DFT results

When the (110) surface of Hf4Pd (space group I4/mmm) (9.0 Å film) is calculated with DFT-PBEsol, the calculated band gap is 0.00 eV. When monoclinic MnGeO3(001) surface (slab thickness = 10.3 Å) is calculated with DFT (r2SCAN) (remark: not the ground state), the calculated band gap is 0.70 eV. We ran TASK on SnPb3MgS5(11-20) surface (space group R3m, rhombohedral) (slab thickness = 8.1 Å) (remark: doubtful: the cells may differ in a second way, such as a distortion that only some of them made, so their differences needn't come from the stated change) and found that its calculated band gap is 2.56 eV. We ran hybrid DFT (HSE06) on Cu2V3 (space group I4/mmm, tetragonal) and found that its calculated band gap is 0.00 eV. We ran hybrid DFT (HSE06) on ZnMoZrHf(110) surface (space group F-43m, cubic) (slab thickness = 4.7 Å) and found that its calculated band gap is 0.00 eV. We ran r2SCAN+SOC on Pd2AsTe(11-20) surface (space group P-6m2, hexagonal) (slab thickness = 7.9 Å) and found that its calculated band gap is 0.00 eV. We ran hybrid DFT (HSE06) on VWO4(010) surface (space group Pmn2_1, orthorhombic) (slab thickness = 9.4 Å) and found that its calculated band gap is 0.00 eV. We ran hybrid DFT (HSE06) on the (001) surface of ZrVGe (space group I4/mmm) (21.6 Å film) and found that its calculated band gap is 0.00 eV.